When Nb₂Ti₂CN [No. 6] (at the lattice parameters of Hf₂Ti₂CN) is calculated with DFT (r2SCAN), the mean density of states in a window of roughly ±0.2 eV centred on EF is 0.488 states/eV per atom, the intraband plasma frequency ωp (isotropic average) is 3.193 eV and the directionally averaged resistivity–mean free path product is 17.06 10⁻¹⁶ Ω m².